When selenium at the oxygen position in monoclinic zirconia (charge +3, spin 1/2, on the O site with 3 Zr at a mean 2.09 Å, about C1 symmetry, nucleus: Zr with 6 O at 2.03 to 2.33 Å and 1 Se at 2.98 Å, 2.98 Å from the atom with the most spin) is calculated with PBEsol on HSE06 geometries (remark: this charge is never the stable one; the isotropic part is numerically unsure by about 3 MHz; the isotropic part lacks core polarization), the isotropic ⁹¹Zr HFCC is -8.05 MHz.